DFT results

We ran r²SCAN on L10 CoNi [P4/mmm, tetragonal] and found that its largest atomic magnetic moment is 2.01 Bohr magnetons, its magnetic polarization J is 1.42 T, its absolute value of the spin polarization at EF is 57 % and its energy gain of the FM state over the most stable alternative spin configuration is 120 meV per magnetic atom. In experiments on CoNi (Fm-3m), the ordered moment is 1.8 μB (for Co, neutron diffraction) and the saturation moment per atom is 1.2 μB (extrapolated to 0 K and infinite field, magnetic induction).